Calculations on titanium orthosilicate (Cmmm, orthorhombic) (+1.6% biaxial strain in the (001) plane, other dimensions held) with HSE yield a calculated energy gap of 2.65 eV.
Calculations on Sn2Pd3Ag3 (Pmm2, orthorhombic) (on the lattice of Ag3Cu3Sn2) with AM05 yield a calculated energy gap of 0.00 eV.
Calculations on zinc-blende aluminum arsenide with GGA-PBE yield a calculated energy gap of 1.50 eV. In experiments on it, the band gap is 2.15 eV (zinc blende, 300 K, indirect).
Calculations on V3Nb2ZrN6 (P3m1, trigonal) with RPBE yield a calculated energy gap of 0.00 eV.
With vdW-DF-C09, we obtain for NiP2TiSe6 (C2, monoclinic) (remark: doubtful: the gap is so narrow that the bands may be crossed or inverted) a calculated energy gap of 0.02 eV.
Calculations on PbSi2Ge3 (C222, orthorhombic) (+3% biaxial strain in the (010) plane, other dimensions held) with GGA-PBEsol yield a calculated energy gap of 0.00 eV.
With GGA-PBE, we obtain for orthorhombic platinum silicide (+3% shear strain between [001] and [100]) a calculated energy gap of 0.00 eV. In experiments on unstrained PtSi (B31, Pnma), the band gap is 0 eV (a metal, no gap).
With GGA-PBEsol, we obtain for VCuSSe (Pmm2, orthorhombic) (+1% biaxial strain in the (001) plane, other dimensions held) a calculated energy gap of 0.00 eV.
With GW (G₀W₀@PBE), we obtain for cubic perovskite BTO (+0.75% shear strain between [110] and [001]) a calculated energy gap of 3.02 eV. In experiments on unstrained BaTiO3 (Pm-3m), the band gap is 3.41 eV (thermal gap from high-temperature equilibrium conductivity (above 600 C), conductivity minimum vs PO2).
Calculations on AlZrHfN3 (P3m1, trigonal) (on the lattice of HfZrCrN3) with r²SCAN yield a calculated energy gap of 0.00 eV.
With HSE, we obtain for ordered In0.5Ga0.5P0.25As0.5Sb0.25 (Pmm2, orthorhombic) (+1.6% uniaxial strain along [001], other dimensions held) a calculated energy gap of 0.51 eV.
Calculations on Ag2GaAlO4 (C2/m) (at 5 GPa) with GGA-PBEsol yield a calculated energy gap of 0.34 eV.